According to r²SCAN, a neutral titanium vacancy defect (Vac<sub>Ti</sub>) (site 3 of 3) in trigonal TiSiC<sub>2</sub> [P3m1] (cell size N<sub>atoms</sub> = 36) has a mean outward shift of the defect site's first shell of neighbours of 0.089 Å and a largest shift of a host atom of 0.214 Å. According to r²SCAN, the trigonal HgCd<sub>2</sub>SeTe<sub>2</sub>(11-20) surface [P3m1] (6.8 Å thick) has a mean distance to the nearest neighbour of 2.708 Å, a distance between the film's outermost nuclei of 5.056 Å and a shortest distance between two atoms of 2.601 Å.